{"formula": "ordered Cs0.5Li0.5I(001)", "sg": "#71", "case": "slab thickness = 8.6 Å", "xc": "HSE06", "ionization energy [eV]": 6.39}
{"formula": "WMo4S4Se6", "sg": "#8", "case": "2D slab, 2-layer slab", "xc": "N12", "remark": "doubtful", "ionization energy [eV]": 5.21}
{"formula": "GeO", "case": "S substituting for O in a sheet, 1 in 16", "xc": "LDA", "remark": "doubtful", "ionization energy [eV]": 5.78}
{"formula": "CdSn2O2Br2", "sg": "C2/m", "case": "sheet, 2 layers", "xc": "r²SCAN-L", "ionization energy [eV]": 5.84}
{"formula": "LaAuS2 (lanthanum gold sulfide)", "sg": "#166", "case": "(10-10) facet, slab thickness = 7.7 Å", "xc": "N12-SX", "ionization energy [eV]": 4.45}
{"formula": "Ga5PAs3Sb(11-20)", "sg": "#160", "case": "slab thickness = 4.0 Å", "xc": "WC", "ionization energy [eV]": 5.19}
{"formula": "NiGeO3(0001)", "sg": "#148", "case": "slab thickness = 9.1 Å", "xc": "PBEsol", "ionization energy [eV]": 5.17}
{"formula": "ScInSe2 (scandium indium selenide)", "sg": "#160", "case": "(11-20) facet, slab thickness = 5.7 Å", "xc": "r2SCAN", "ionization energy [eV]": 4.96}
{"formula": "RuZnO4 (ruthenium zinc oxide)", "sg": "#13", "case": "(001) facet, slab thickness = 7.5 Å", "xc": "PBEsol", "ionization energy [eV]": 6.23}
{"formula": "wolframite-type ferrous molybdate(110)", "case": "slab thickness = 3.6 Å", "xc": "r2SCAN", "ionization energy [eV]": 5.59}
{"formula": "MgCrF6 (magnesium chromium fluoride)", "sg": "#149", "case": "(11-20) facet, slab thickness = 9.6 Å", "xc": "r2SCAN", "ionization energy [eV]": 8.75}
{"formula": "Mn2Sn3O8", "sg": "C2/m", "case": "(100) surface, 10.0 Å film", "xc": "WC", "ionization energy [eV]": 4.39}
{"formula": "Zn3S2Te(11-20)", "sg": "#156", "case": "slab thickness = 5.9 Å", "xc": "optB88-vdW", "ionization energy [eV]": 5.80}
{"formula": "Sr2ZnO3 (strontium zinc oxide)", "sg": "#15", "case": "(001) facet, slab thickness = 5.9 Å", "xc": "PBEsol", "ionization energy [eV]": 4.47}
{"formula": "BaSrSeTe(11-20)", "sg": "#160", "case": "slab thickness = 7.0 Å", "xc": "PBEsol", "ionization energy [eV]": 3.75}
{"formula": "ordered Hf0.5Ti0.5Se2(110)", "sg": "#74", "case": "slab thickness = 5.2 Å", "xc": "vdW-DF-cx", "ionization energy [eV]": 5.55}
{"formula": "In2Al3N5", "sg": "C2", "case": "(100) surface, 7.3 Å film", "xc": "HSE06", "ionization energy [eV]": 4.49}
{"formula": "BeZn4Se3Te2(100)", "sg": "#44", "case": "slab thickness = 6.1 Å", "xc": "LDA", "ionization energy [eV]": 5.52}
{"formula": "potassium cuprate(III)", "sg": "#63", "case": "(100) facet, slab thickness = 6.7 Å", "xc": "r²SCAN+D3(BJ)-ATM", "ionization energy [eV]": 3.95}
{"formula": "CaPb2O2Cl2", "case": "point defect Sb_Pb in a sheet, on 1 of 10 sublattice sites", "xc": "HSEsol", "remark": "doubtful", "ionization energy [eV]": 4.67}
{"formula": "In2GaAlS6", "sg": "C2/c", "case": "(010) surface, 7.8 Å film", "xc": "r²SCAN+rVV10", "ionization energy [eV]": 6.26}
{"formula": "Ca3Ga2O6 (calcium gallium oxide)", "sg": "#139", "case": "(101) facet, slab thickness = 7.4 Å", "xc": "r2SCAN", "ionization energy [eV]": 5.59}
{"formula": "LaYO4 (lanthanum yttrium oxide)", "sg": "#8", "case": "(010) facet, slab thickness = 4.0 Å", "xc": "PBEsol", "ionization energy [eV]": 4.48}
{"formula": "La5PAs4", "sg": "Immm", "case": "(010) surface, 6.1 Å film", "xc": "r²SCAN+D3(BJ)-ATM", "ionization energy [eV]": 3.72}
{"formula": "BaYCuSe3 (barium yttrium copper selenide)", "sg": "#11", "case": "(010) facet, slab thickness = 6.1 Å", "xc": "r2SCAN", "ionization energy [eV]": 4.37}
{"formula": "YSiO(11-20)", "sg": "#166", "case": "slab thickness = 3.8 Å", "xc": "PBEsol", "ionization energy [eV]": 3.64}
{"formula": "VPt2SSe5", "sg": "#8", "case": "2D slab, thickness 1 layer", "xc": "rVV10", "remark": "doubtful", "ionization energy [eV]": 5.29}
{"formula": "Ca2CdAsBi(110)", "sg": "#36", "case": "slab thickness = 8.6 Å", "xc": "r²SCAN+D3(BJ)-ATM", "ionization energy [eV]": 3.14}
{"formula": "SrNiTeO6(11-20)", "sg": "#149", "case": "slab thickness = 5.0 Å", "xc": "HISS", "ionization energy [eV]": 9.01}
{"formula": "ordered In0.5Ga0.5Cl3", "case": "2D slab", "xc": "r2SCAN", "ionization energy [eV]": 8.39}
{"formula": "GeP", "sg": "R3m", "case": "sheet, 3 layers", "xc": "r²SCAN+D3(BJ)", "remark": "doubtful", "ionization energy [eV]": 5.10}
{"formula": "NbCoTe2 (niobium cobalt telluride)", "sg": "#156", "case": "2D slab, thickness 1 layer", "xc": "HSE06+D3(BJ)", "remark": "doubtful", "ionization energy [eV]": 5.29}